Compound; Space group; System; Theory; Result
4H-SiC; -; C self-interstitial next to an O interstitial, 4H polytype, charge -1, spin 1/2, about Cs symmetry, nucleus: C with 1 C at 1.41 Å, 1 O at 1.42 Å and 2 Si at 1.83 to 1.84 Å, part of the defect, 1.41 Å from the atom with the most spin; DFT-HSE06; "isotropic HFCC for ¹³C -9.52 MHz; ¹³C anisotropic hyperfine parameter b (A∥ = a + 2b) 9.68 MHz; Voronoi spin population of the atom 0.073 electrons; p-projected spin magnetization within the atom's PAW sphere 0.037 electrons"
C; Fd-3m, cubic; Mg at a substitutional site, charge +1, spin 3/2, about Td symmetry, nucleus: C with 4 C at 1.54 to 1.55 Å, 2.54 Å from the atom with the most spin, mean of 12 alike; DD-PBE0 on HSE06 geometries; "isotropic HFCC for ¹³C 2.23 MHz; ¹³C anisotropic hyperfine parameter b (A∥ = a + 2b) -0.38 MHz; Voronoi spin population of the atom 0.011 electrons"